Computed values

indium gallium oxide (amorphous, 1 In per 5 Ga), O atom (bonded to 2 In and 1 Ga; to 1 In and 2 Ga without the defect; 3.24 Å from the defect) at an O vacancy with two H 3.9 and 4.1 Å away (charge 0; as two H on metals; the missing O was bonded to 3 Ga; the metals nearest to the vacant site are Ga at 2.1 Å, Ga at 2.1 Å, Ga at 2.8 Å, Ga at 2.9 Å and Ga at 2.9 Å) / LAK on r2SCAN geometries (remark: such values missed their lab check; a learned potential made the glass; includes a lasting rearrangement of the glass) / nuclear quadrupole coupling constant C_Q of ¹⁷O: 4.58 MHz